Simulation summary

orthorhombic CdSn$_7$O$_8$ (Amm2, No. 38), neutral Sn monovacancy (site 3 of 5), 32-atom cell, μ$_i$ = μ$_i$(pure element) | r²SCAN+rVV10 (remark: doubtful: it includes the strain energy of another functional's geometry) | defect formation energy 2.2 eV